DFT results

Crystal	Symmetry	Case	Functional	Result
alpha-oxygen (O)	-	pressurized to 1.5 GPa	mBJ	mean electron effective mass 2.63 electron masses
triclinic C7H6N4Te	#2	-	HSE06+D3	volume 12 Å³ per atom
orthorhombic Ti5Ga	#65	-	r²SCAN+SOC	formation energy -0.2 eV per atom
Li2Si3O7	Pbcm	-	DD-r²SCANH	theoretical band gap 9.8 eV